With r2SCAN linear response, we obtain for TiRuO4 (#65) (transition: Néel) a mean-field Néel temperature by linear response of 373 K, a Curie-Weiss temperature by linear response of -438 K, a magnon bandwidth by linear response of 124 meV and a magnon speed by linear response of 57.4 km/s.